Calculated properties

tungsten thermal ALD on the W(110) surface by alternating W(C₆H₆)₂ and H₂ pulses, doses: 10 Pa for 2 s then 100 Pa for 10 s, with 5 s purges
functional: a mean-field microkinetic model on rev-vdW-DF2 (worse than guessing on published processes)
remark: this model missed its lab check; the model has no sink for the precursor's carbon, so any that stays limits growth; no growth of W, with solid WC favoured; that may be false, as this functional puts deposition too far uphill
net per-cycle W growth at 200 °C: 0.00 atoms/nm²
net per-cycle W growth at 300 °C: 0.00 atoms/nm²
net per-cycle W growth at 400 °C: 0.00 atoms/nm²